When the (11$\bar{2}$0) facet of Sc$_4$InC$_2$S (#187) (8.4 Å film) is calculated with HISS, the calculated bandgap is 0.00 eV.